Simulation summary

With hybrid DFT (HSE06), we obtain for VMo2B2 [P4/mbm] (remark: doubtful: it includes the strain energy of another functional's geometry) a formation energy of -0.7 eV/atom.
Calculations on a (010)-oriented surface of LaAsP [P21/c] (thickness t = 13.4 Å) with PET-OMAD-S (machine-learned potential) yield a surface energy per unit area of 0.7 J m⁻².
With DFT (r2SCAN), we obtain for a (100)-oriented surface of γ-TeO2 [P212121] (thickness t = 8.6 Å) a surface energy per unit area of 0.5 J m⁻².
With MACE-MPA-0+D3(BJ) (machine-learned potential), we obtain for a Cd substitutional on In (CdIn) in InGa5S6 [P3m1] (1 of 4 replaced) a substitutional energy of 0.7 eV.
Calculations on a Mn substitutional on Cu (MnCu) in Ti3Cu2O [P4132] (1 of 8 replaced) with DFT (r2SCAN) yield a spin polarization near the Fermi level of -4.95 % and a maximum site-projected spin moment of 3.460 μ_B.
With DFT (r2SCAN), we obtain for Cs substituting for Rb (site 2 of 2) in Rb2ThSnS4 [P2/m] (1 in 8) a substitutional energy of 0.0 eV.
Calculations on a W substitutional on Ta (WTa) (site 3 of 3) in Ta5CN4 [P-6m2] (20% W doping) with LDA (VWN) yield an electronic density of states near the Fermi level (within about 0.4 eV) of 0.234 states/eV per atom.
With SCAN, we obtain for Ga2Al3P5 [Cm] an energy at which optical absorption first reaches 10 per micrometre of 3.400 eV, a reflectivity R(λ = 589 nm) of 27.15 %, a RI at 589 nm of 3.176, an extinction coefficient k at 589 nm of 0.000, a RI at 193 nm of 1.589 and an extinction coefficient k at 193 nm of 3.037.